Simulation summary

| Compound | Space group | Theory | Result |
|---|---|---|---|
| Rb3PuF7 | Cm | r2SCAN+U | magnetisation 0.20 T |
| Sc$_{6}$P$_{2}$TeSe$_{3}$ | C2/m | HSE06 | computed band gap with spin-orbit coupling 0.00 eV |
| CaY$_{5}$Bi$_{6}$ | C2/m | r2SCAN+rVV10 | interband ε2 (0.5 eV) 2.9; interband ε2 (0.75 eV) 13; interband ε2 (1 eV) 16; interband ε2 (1.25 eV) 15; interband ε2 (1.5 eV) 12; interband ε2 (2 eV) 9.2 |
| V3Ru | Fm-3m | r²SCAN | colour CIELAB (L*) 83; colour CIELAB (a*) 0.00; colour CIELAB (b*) 3; colour CIELAB (C*) 3 |
| SrIn$_{2}$GeSi | P3m1 | HSE06 | computed band gap with spin-orbit coupling 0.00 eV |
| La$_{3}$MnPd$_{12}$ | P4/mmm | r²SCAN | mean Bader basin volume (La) 18.0 Å³; mean Bader basin volume (Mn) 11.4 Å³; mean Bader basin volume (Pd) 18.1 Å³ |
| Sr2Eu(PO4)2 | R-3m | r²SCAN | mean Bader charge (Sr) 1.67 e; mean Bader charge (Eu) 1.66 e; mean Bader charge (P) 3.86 e; mean Bader charge (O) -1.59 e |
| Pt3CuZn | C2/c | r²SCAN | electrons per atom (filled shells, Pt 5d) 9.2; band centre from the Fermi level (filled shells, Pt 5d) -3.17 eV; electrons per atom (filled shells, Cu 3d) 9.7; band centre from the Fermi level (filled shells, Cu 3d) -2.51 eV; electrons per atom (filled shells, Zn 3d) 10; band centre from the Fermi level (filled shells, Zn 3d) -7.22 eV |